First-principles data

crystal	space group	system	method	remark	result
2H-MoTe2	P63/mmc	substitutional In impurity at the Mo site (InMo)	DD-RSH-CAM	this charge state isn't settled	minimum In–Te interatomic distance in charge state +1 2.86 Å; In off-site displacement, q = +1 0.30 Å; minimum In–Te interatomic distance in charge state 0 2.84 Å; In off-site displacement, q = 0 0.27 Å; minimum In–Te interatomic distance in charge state -1 2.87 Å; In off-site displacement, q = -1 0.11 Å
monoclinic As2Te3	-	substitutional In impurity at the As site (InAs), 4i lattice site, nearest-neighbour shell of 6 Te atoms, mean separation 2.87 Å	HSE06	-	minimum In–Te interatomic distance in charge state 0 2.87 Å; In off-site displacement, q = 0 0.07 Å
cubic ZnTe	-	substitutional In impurity at the Zn site (InZn)	HSE06	-	minimum In–Te interatomic distance in charge state +1 2.77 Å; In off-site displacement, q = +1 0.04 Å; minimum In–Te interatomic distance in charge state -1 2.91 Å; In off-site displacement, q = -1 1.88 Å